DFT results

| compound | space group | case | theory | remark | result |
|---|---|---|---|---|---|
| TcGaGe | Cmcm | (001) surface | DFT-r2SCAN | on (001), with the saddle 0.84 eV below the gas | ΔE‡_diss from H₂(g) (r²SCAN) 0 eV |
| PtTiCl₆ | I4₁22 | (112) slab | the study of a molecule's splitting in DFT (r2SCAN, on a path from the gas that only a learned potential relaxed) | on (112) | ΔE‡_diss from H₂(g) (r²SCAN) 0 eV |
| ScGa₂O₂ | R3̄m | (0001) slab | DFT-r2SCAN | on (0001), nearest to Ga | ΔE‡_diss from H₂(g) (r²SCAN) 1.05 eV; TS energy for H₂ bond scission calculated with the r2SCAN meta-GGA 1.05 eV |
| PbYO | P4/nmm | (102) slab | DFT-r2SCAN | on (102), next to O and Y | ΔE‡_diss from H₂(g) (r²SCAN) 0.59 eV; r2SCAN E_act for H₂_ads dissociation 0.70 eV; TS energy for H₂ bond scission calculated with the r2SCAN meta-GGA 0.59 eV; H₂ dissociated-state energy with the fragments next to each other (r2SCAN meta-GGA) 0.59 eV |
| AgNb₃S₆ | P6₃/mcm | (0001) slab | DFT-r2SCAN | on (0001), nearest to Ag and S | ΔE‡_diss from H₂(g) (r²SCAN) 0.99 eV; r2SCAN E_act for H₂_ads dissociation 1.34 eV; TS energy for H₂ bond scission calculated with the r2SCAN meta-GGA 0.99 eV; H₂ dissociated-state energy with the fragments next to each other (r2SCAN meta-GGA) 0.98 eV |
| La₂O₃ | P4₂/nmc | (101) slab | DFT-r2SCAN | on (101), nearest to La and O | ΔE‡_diss from H₂(g) (r²SCAN) 0.24 eV; r2SCAN E_act for H₂_ads dissociation 0.34 eV; TS energy for H₂ bond scission calculated with the r2SCAN meta-GGA 0.24 eV |
| CoGeSe | P2₁/c | (100) slab | DFT-r2SCAN | on (100), next to Co and Se | ΔE‡_diss from H₂(g) (r²SCAN) 0.9 eV; r2SCAN E_act for H₂_ads dissociation 1.49 eV; TS energy for H₂ bond scission calculated with the r2SCAN meta-GGA 0.90 eV; H₂ dissociated-state energy with the fragments next to each other (r2SCAN meta-GGA) 0.24 eV |
| RhTi4Se8 | P-3m1 | (0001) surface | DFT-r2SCAN | on (0001), next to Rh | ΔE‡_diss from H₂(g) (r²SCAN) 0.01 eV; r2SCAN E_act for H₂_ads dissociation 0.35 eV; TS energy for H₂ bond scission calculated with the r2SCAN meta-GGA 0.01 eV; H₂ dissociated-state energy with the fragments next to each other (r2SCAN meta-GGA) -0.14 eV |
| MnPt₄ | C2/m | (001) slab | DFT-r2SCAN | on (001), nearest to Pt | ΔE‡_diss from H₂(g) (r²SCAN) 0.02 eV |
| CsV₄O₁₀ | C2/m | (001) slab | DFT-r2SCAN | on (001), next to O and V | ΔE‡_diss from H₂(g) (r²SCAN) 1.68 eV; TS energy for H₂ bond scission calculated with the r2SCAN meta-GGA 1.68 eV; H₂ dissociated-state energy with the fragments next to each other (r2SCAN meta-GGA) 1.06 eV |
| Mg₂TiO₂N | I4/mmm | (001) slab | DFT-r2SCAN | on (001), next to Mg | ΔE‡_diss from H₂(g) (r²SCAN) 1.47 eV; TS energy for H₂ bond scission calculated with the r2SCAN meta-GGA 1.47 eV; H₂ dissociated-state energy with the fragments next to each other (r2SCAN meta-GGA) 1.00 eV |
| YNiSi3 | Cmmm | (010) surface | DFT-r2SCAN | on (010), nearest to Si | ΔE‡_diss from H₂(g) (r²SCAN) 0.07 eV; TS energy for H₂ bond scission calculated with the r2SCAN meta-GGA 0.07 eV |
| Ir4Be3Zn2 | I4/mmm | (001) surface | DFT-r2SCAN | on (001), next to Zn | ΔE‡_diss from H₂(g) (r²SCAN) 1.2 eV; TS energy for H₂ bond scission calculated with the r2SCAN meta-GGA 1.20 eV; H₂ dissociated-state energy with the fragments next to each other (r2SCAN meta-GGA) 0.68 eV |
| NbGaGe | Cmcm | (010) slab | DFT-r2SCAN | on (010), next to Nb | ΔE‡_diss from H₂(g) (r²SCAN) 0.19 eV; r2SCAN E_act for H₂_ads dissociation 0.40 eV; TS energy for H₂ bond scission calculated with the r2SCAN meta-GGA 0.19 eV; H₂ dissociated-state energy with the fragments next to each other (r2SCAN meta-GGA) 0.12 eV |
| La₅Au₂Bi₃Sb₂ | P3̄m1 | (011̄4) slab | DFT-r2SCAN | on (01−14), with the saddle 0.09 eV below the gas | ΔE‡_diss from H₂(g) (r²SCAN) 0 eV |
| LiMgRhSi | F4̄3m | (111) slab | DFT-r2SCAN | on the Mg side of (111), nearest to Mg and Rh | ΔE‡_diss from H₂(g) (r²SCAN) 0.45 eV; TS energy for H₂ bond scission calculated with the r2SCAN meta-GGA 0.45 eV; H₂ dissociated-state energy with the fragments next to each other (r2SCAN meta-GGA) 0.00 eV |
| La₄NiBi₃S | R3m | (011̄8) slab | DFT-r2SCAN | on the Ni side of (01−18) | ΔE‡_diss from H₂(g) (r²SCAN) 0 eV |
| Os₃Zn₂B₂ | P6₃/mmc | (0001) slab | DFT-r2SCAN | on (0001), next to Zn | ΔE‡_diss from H₂(g) (r²SCAN) 1.27 eV; TS energy for H₂ bond scission calculated with the r2SCAN meta-GGA 1.27 eV; H₂ dissociated-state energy with the fragments next to each other (r2SCAN meta-GGA) 0.58 eV |
| RhPdAuIn₂ | Cmmm | (511) slab | DFT-r2SCAN | on (511), nearest to Rh | ΔE‡_diss from H₂(g) (r²SCAN) 0.04 eV |
| BaIr₃O₆ | Cmcm | (001) slab | DFT-r2SCAN | on (001), next to Ba and O | ΔE‡_diss from H₂(g) (r²SCAN) 0.58 eV; r2SCAN E_act for H₂_ads dissociation 0.74 eV; TS energy for H₂ bond scission calculated with the r2SCAN meta-GGA 0.58 eV |
| ZrSi2 | Cmcm | (010) surface | DFT-r2SCAN | on (010), next to Si and Zr | ΔE‡_diss from H₂(g) (r²SCAN) 0.6 eV; r2SCAN E_act for H₂_ads dissociation 0.67 eV; TS energy for H₂ bond scission calculated with the r2SCAN meta-GGA 0.60 eV |
| Pd₈Au₇In₃ | Cmmm | (331) slab | DFT-r2SCAN | on (331), with the saddle 0.05 eV below the gas | ΔE‡_diss from H₂(g) (r²SCAN) 0 eV |
| Re₈OsSiAs₂₀ | C2/m | (100) slab | DFT-r2SCAN | on (100), with the saddle 0.29 eV below the gas | ΔE‡_diss from H₂(g) (r²SCAN) 0 eV |
| La₂NdAlBr₃ | P4/mmm | (100) slab | DFT-r2SCAN | on the LaNdAlBr side of (100), nearest to Al and Nd | ΔE‡_diss from H₂(g) (r²SCAN) 0.23 eV; r2SCAN E_act for H₂_ads dissociation 0.46 eV; TS energy for H₂ bond scission calculated with the r2SCAN meta-GGA 0.23 eV; H₂ dissociated-state energy with the fragments next to each other (r2SCAN meta-GGA) -0.16 eV |